crystal & symmetry & case & functional & V/N [Å³ per atom] \\
\hline
InGa4PSb4 & R3m & +2% biaxial strain in the (10-10) plane & PET-OMat-S (machine-learned potential) & 30.2 \\
monoclinic MoSSe & C2/m & -1% isotropic strain within the (100) plane & PBE+D3(BJ) & 18.3 \\